Q: What does RPBE ΔSCF on r²SCAN+rVV10 geometries give for a surface Mo atom (bonded to 10 Mo, and to 2 C and Ru of the adsorbate; 0.1 Å above the adsorbate-free surface's top heavy atom; one of 2 alike) beside intact adsorbed Ru(EtCp)2 on bare Mo(110) slab (coverage 0.89 per nm²) (remark: its lab check passed, but had no case like this; partly dissociated, with a bond stretched by over 18%)?
A: The core-level Mo 3d5/2 binding energy (from the Fermi level, calibrated to one measured line) is 227.87 eV and the core-level Mo 3d5/2 binding-energy shift (relative to the substrate's own line) is -0.03 eV.